According to r2SCAN+rVV10, Cs2LiPuI6 in C2/m has a mean Cs on-site force constant of 12 N/m, a mean Li on-site force constant of 18 N/m, a mean Pu on-site force constant of 129 N/m and a mean I on-site force constant of 42 N/m.

At the DFT (r2SCAN) level, YCuS2 in P3m1 shows a mean Y on-site force constant of 143 N/m, a mean Cu on-site force constant of 51 N/m and a mean S on-site force constant of 126 N/m.

At the r2SCAN+rVV10 level, PbBrCl (lead bromochloride) in Pnma shows a mean Pb on-site force constant of 45 N/m, a mean Br on-site force constant of 43 N/m and a mean Cl on-site force constant of 55 N/m.

According to DFT (r2SCAN), SrGd2O4 in Pnma has a mean Sr on-site force constant of 107 N/m, a mean Gd on-site force constant of 230 N/m and a mean O on-site force constant of 130 N/m.